Calculated properties

According to GGA-PBEsol, Zn6SeTe3S2 [C2] has a mean distance from the Zn site to its 6 nearest neighbours of 2.710 Å.
At the r²SCAN level, Zn4STe3 [C2/m] shows a mean distance from the Zn site to its 6 nearest neighbours of 2.811 Å.